DFT results

With DFT-HSE06, we obtain for LuYBr₃ in C2/m a theoretical smallest direct band-gap energy E_g,dir of 1.35 eV. Calculations on H2As4O2S3 in P1 with r2SCAN+D4 yield a theoretical smallest direct band-gap energy E_g,dir of 2.20 eV. With HSE06+D3, we obtain for Na₄NbS₂F₃ in R3m a theoretical smallest direct band-gap energy E_g,dir of 2.19 eV, a mass per unit volume of 3.67 g cm⁻³ and a decomposition energy (negative if stable) of 10 meV per atom. With DFT-HSE06, we obtain for KYP₂S₆ in P2₁ a theoretical smallest direct band-gap energy E_g,dir of 3.65 eV. With r2SCAN+U, we obtain for CdFeOCl₃ in P2/m a theoretical smallest direct band-gap energy E_g,dir of 2.81 eV. Measurements on Li4ZrO4 (monoclinic, Cc) find a density of 3.86 g/cm³. Calculations on Li4ZrO4 in P-43m with r2SCANh yield a theoretical smallest direct band-gap energy E_g,dir of 6.87 eV and a mass per unit volume of 3.31 g cm⁻³. With DFT-HSE06, we obtain for K₄Na₂S₃ in Ama2 a theoretical smallest direct band-gap energy E_g,dir of 3.25 eV. Calculations on PrAcI₆ in P6̄ with r2SCAN+rVV10 (remark: 4f levels left out) yield a theoretical smallest direct band-gap energy E_g,dir of 2.94 eV.